DFT results

Compound & Symmetry & Functional & Remark & Result \\
\hline
In$_{2}$S$_{3}$ & R$\bar{3}$ & r2SCAN & - & electrons per atom (filled shells, In 5s) 0.9; band centre from the valence band top (filled shells, In 5s) -5.65 eV; electrons per atom (filled shells, In 5p) 1.5; electrons per atom (filled shells, S 3p) 4.7; band centre from the valence band top (filled shells, S 3p) -1.91 eV \\
PdO2 & Pnnm & r2SCAN & - & nearest neighbours (Pd–O) 1.99 Å \\
C$_{16}$H$_{6}$Cl$_{2}$N$_{4}$ & P2$_{1}$/c & r2SCAN+rVV10 shifted to the HSE06 gap & - & refractive index at long wavelengths 2.25; electronic permittivity 5.06; refractive index at 589 nm 2.95; birefringence at long wavelengths 0.937; birefringence at 589 nm 1.820; onset of direct absorption at 1 per μm 2.30 eV \\
La3MoO7 & Cmcm & HSE06 & - & sizes of the largest moments within atomic spheres (Mo) 0.53 μB \\
Zr$_{2}$Ru$_{5}$AlSi$_{2}$ & P4/mbm & r2SCAN & - & mean Bader charge (Zr) 1.72 e; mean Bader charge (Ru) -1.31 e; mean Bader charge (Al) 1.73 e; mean Bader charge (Si) 0.70 e \\
ZrNb$_{5}$C$_{4}$ & C2/m & r2SCAN & metallic, and in good metals electrons carry most of the heat & bulk over shear modulus 2.12; longitudinal sound speed 7.10 km/s; transverse sound speed 3.82 km/s; mean sound speed 4.27 km/s; Debye temperature 533 K; minimum lattice thermal conductivity 1.4 W/(m K) \\
cubic double perovskite Sr$_{2}$InSbO$_{6}$ & - & r2SCAN & - & volume 13.5 Å³ per atom \\
AgTiF5 & Immm & r2SCAN + SOC & - & valence spin splitting 0.00 meV; valence spin splitting coefficient α 0.00 eV Å; conduction spin splitting 0.00 meV; conduction spin splitting coefficient α 0.00 eV Å \\
RaMnO$_{2}$ & P3$_{1}$21 & r2SCAN+U & - & sizes of spin moments (with spin-orbit coupling, Mn) 3.82 μB \\
HfMn$_{2}$SiC & Cmcm & r2SCAN & - & largest spin moment within a sphere 1.72 μB; best other order less best altermagnet -37 meV per magnetic atom \\
WAlSi & Fdd2 & r2SCAN & - & interband ε2 (0.5 eV) 7.4; interband ε2 (0.75 eV) 5.4; interband ε2 (1 eV) 4.5; interband ε2 (1.25 eV) 4.9; interband ε2 (1.5 eV) 7.8; interband ε2 (2 eV) 20 \\
C7H8O2S & P-1 & r2SCAN+rVV10 & - & distance to the next valence band 0.28 eV \\
La3PtNTe & P21/m & r2SCAN+rVV10 & - & reflectance (450 nm) 29 %; reflectance (550 nm) 25 %; reflectance (633 nm) 21 %; reflectance (650 nm) 21 % \\
Ta$_{2}$Nb$_{5}$V & I4/mmm & r2SCAN & metallic, and in good metals electrons carry most of the heat & bulk over shear modulus 3.83; longitudinal sound speed 4.68 km/s; transverse sound speed 2.06 km/s; mean sound speed 2.32 km/s; Debye temperature 266 K; minimum lattice thermal conductivity 0.72 W/(m K) \\
TiNbPdCu & P4mm & r2SCAN & - & elastic constant (C11) 212 GPa; elastic constant (C12) 163 GPa; elastic constant (C13) 149 GPa; elastic constant (C33) 226 GPa; elastic constant (C44) 95.9 GPa; elastic constant (C66) 82.8 GPa \\
RbK3(SeO4)2 & P-3m1 & r2SCAN & - & mean Bader charge (Rb) 0.89 e; mean Bader charge (K) 0.89 e; mean Bader charge (Se) 2.95 e; mean Bader charge (O) -1.18 e \\